Simulation summary

Calculations on HfTi3Se8 in P-3m1, No. 164 with LDA yield a DOS within ~0.4 eV of EF of 0.338 states/eV per atom.
Calculations on Nb5C2 in C2/c, No. 15 with r2SCAN yield a DOS within ~0.4 eV of EF of 0.587 states/eV per atom.
Calculations on P substituting for N in CaNiN in P42/mmc (1 in 8) with LDA yield a DOS within ~0.4 eV of EF of 0.501 states/eV per atom.
Calculations on Se substituting for C in rock-salt TiC in Fm-3m (1 in 27) with HSE06 yield a DOS within ~0.4 eV of EF of 0.131 states/eV per atom.
Calculations on a neutral Al antisite on the La site in LaIrAl in Pnma, No. 62 (periodic cell with 24 atoms) with PBEsol yield a DOS within ~0.4 eV of EF of 0.554 states/eV per atom.
With PBEsol, we obtain for As on the Co site in C15 NbCo2 (1/16 substitution) a DOS within ~0.4 eV of EF of 1.408 states/eV per atom.
Calculations on P on the O site (site 8 of 9) in Ba2Ru7O18 in P-1, No. 2 (1/18 substitution) with PBEsol yield a DOS within ~0.4 eV of EF of 0.595 states/eV per atom, a spin polarization ratio near the Fermi energy of -3.30 %, a total spin magnetic moment of the cell of 0.733 μB and a highest spin magnetic moment among all atomic sites of 0.328 μB.
Calculations on As on the Sb site in TiPd2Sb in P4/mmm, No. 123 (1/8 substitution) with r2SCAN yield a DOS within ~0.4 eV of EF of 0.670 states/eV per atom.